First-principles data

tetragonal strontium calcium fluoride SrCaF4 (space group #123) was studied in LDA (remark: doubtful: it includes the strain energy of another functional's geometry), where its mixing energy relative to CaF2 and SrF2 in the Fm-3m structure equals 15.70 meV atom⁻¹.